Crystal, System, Theory, Remark, Result
a-InGaZnO4 obtained at a quenching rate of 270 K ps⁻¹, metal with a share of the trapped electrons at an O vacancy (charge 0), HSE06 ΔSCF on r2SCAN geometries, not checked against measurements; a learned potential made the glass; some sites aren't minima in HSE06; some sites include a lasting rearrangement of the glass, "mean shift in In 3d core-electron binding energy (ΔCEBE) across the 7 sites whose first coordination shell is 5 O, measured from the In average in the defect-free film -0.24 eV; average Zn 2p binding energy shift for 11 sites occupied by Zn, with respect to the Zn average in the defect-free film 0.13 eV; lowest Zn 2p chemical shift from the mean zinc binding energy in the defect-free film (11 sites where the atom is zinc) -0.47 eV; highest Zn 2p core-level shift among 11 Zn sites, relative to the mean Zn 2p binding energy of the defect-free film 0.94 eV; 1σ spread of the Zn 2p core-level binding-energy shift over 11 sites where that atom is Zn 0.45 eV"
"hydroxylated α-cristobalite SiO2(101) (4.9 OH/nm², single silanols)", "etch step (*O)3SiCl + H2O(g) → (*O)3Si(OH) + HCl(g) (H2O replacing Cl), 1.63 nm² cell", HSE06-D3(BJ)//r2SCAN+rVV10 with a ωB97M-V cluster correction, not checked against measurements, "adsorption energy E_ads before reaction (negative = exothermic) -0.73 eV; reaction energy from separated reactants to separated products -0.17 eV; reaction energy ΔEr (free reactants to adsorbed products, desorption excluded) -0.55 eV; desorption energy of the gas-phase product 0.38 eV"
Cl-covered Si(111), "reaction P(SiH3)3(g) + Cl* → P(SiH3)2* + SiH3Cl(g) (exchange with a surface group; the two bonds swap partners) at a surface Si atom, 1.15 nm² cell", transition-state theory on HSE06-D3(BJ)//r2SCAN+rVV10, not checked against measurements, log10(r/s⁻¹) per free site from the gas at 1 Torr and 400 °C -21.1; log10(r/s⁻¹) per free site from the gas at 1 Torr and 600 °C -16.7; log10(r/s⁻¹) per free site from the gas at 1 Torr and 800 °C -13.9; log10(r/s⁻¹) per free site from the gas at 1 Torr and 1000 °C -12.0; log10 of the rate constant (s⁻¹) for reaction from the adsorbed state at 400 °C -13.3; log10 of the rate constant (s⁻¹) for reaction from the adsorbed state at 600 °C -8.4
a free-standing (011) film of 8 cation layers cut from polar orthorhombic (Pca21) HfO2, "polar axis c, with 3 HCl taken up on each face per 37 Å² cell", r2SCAN+rVV10, not checked against measurements; includes the effect of the field from its faces' net charge; it may have no barrier to the lower form; only metastable, "surface excess stress per side of the slab, parallel to the 5.22 Å cell axis (negative if compressive) -2.05 N/m; excess stress per surface transverse to the 5.22 Å cell edge (positive values tensile) -2.86 N/m; excess shear stress per face along the 5.22 Å cell edge (absolute value) 0.36 N/m"